Simulation summary

pristine Ru(0001) surface, reaction Cu(acac)2 → Cu(acac)* + acac* (dissociative adsorption), 1.01 nm² surface cell by rev-vdW-DF2//r²SCAN+rVV10 (remark: not checked against measurements) => reaction energy ΔE, separated reactants → product -3.11 eV
decomposition of surface-bound CH₄ to surface-bound CH₃ and H on Mo(321) with 5.4 coadsorbed C atoms per nm², surface cell area 1.11 nm² by rev-vdW-DF2 (remark: not checked against measurements; the surface itself rearranges; the layer rearranges into a lower form than its reference; the layer has a lower arrangement that the search missed) => reaction energy with each species adsorbed separately -1.18 eV